Crystal & Space group & Case & Theory & Remark & Result \\
\hline
K2AuCuS2 & C2/m & - & DFT-PBEsol & - & bulk modulus 19 GPa \\
orthorhombic ordered In₀.₂₅Al₀.₇₅As & No. 25 & - & DFT-HSE06 & - & lowest zone-centre optic mode frequency (negative when imaginary) 65.43 1/cm \\
orthorhombic Ga1 Hf1 Mg1 Zn1 & No. 47 & +1.5% biaxial strain in the (010) plane & MACE-MPA-0 (machine-learned potential) & - & energy relative to the unstrained structure 3.248 meV atom⁻¹; mean in-plane stress σ_∥ (positive = tensile) 1.879 GPa \\
CuPt-ordered GaP₀.₅As₀.₅ & - & - & DFT-PBEsol & without LO-TO splitting & top zone-centre optical mode 350 1/cm \\
orthorhombic Ga1 N1 Zr3 & No. 63 & - & DFT-r2SCAN & - & lattice constant a 3.397 Å; b 11.42 Å; cell length c 8.847 Å; theoretical density 6.918 g cm⁻³; mean NN distance 2.382 Å; average distance between Zr and its 2 nearest neighbours 2.278 Å \\
trigonal As2 K1 Na1 Zn2 & No. 164 & - & DFT-PBEsol & - & bulk modulus 38 GPa \\
K2SnSeTe & P21/m & - & DFT-HSE06 & - & theoretical energy band gap 1.3 eV \\
tetragonal ordered Mg₀.₅Zn₀.₅Se & No. 115 & 3 + 3 superlattice & DFT-PBEsol & - & volume per atom 24 A^3/atom \\
Sc2InAlN4 & C2/m & - & vdW-DF & doubtful: it includes the strain energy of another functional's geometry & formation energy from the elements -1.3 eV atom⁻¹ \\
HfTi2 & P6/mmm & on the lattice of HfZr2 & DFT-r2SCAN & - & lowest zone-centre optic mode frequency (negative when imaginary) 61.80 1/cm \\
trigonal Ag2 Mg2 P4 Sr3 & No. 164 & - & PET-OMat-S (machine-learned potential) & - & formation energy from the elements -0.9 eV atom⁻¹ \\
CsK2Tl3I6 & Cm & - & DFT-PBEsol & - & electron band mass 0.36 m₀ \\
tetragonal Ag1 Mg1 Si2 Sr1 & No. 119 & - & DFT-PBEsol & without LO-TO splitting & top zone-centre optical mode 413 1/cm \\
α-Bi2SeO5 & Aem2 & +1.6% biaxial strain in the (100) plane, other dimensions held & r²SCAN+D3(BJ) & - & theoretical energy band gap 3.3 eV \\
Co3GeAl2 & P4/mmm & - & DFT-PBEsol & - & lowest zone-centre optic mode frequency (negative when imaginary) 125.1 1/cm \\
MnPtO3 & R-3 & - & SCAN & - & net magnetization 0.0 Bohr magnetons per atom \\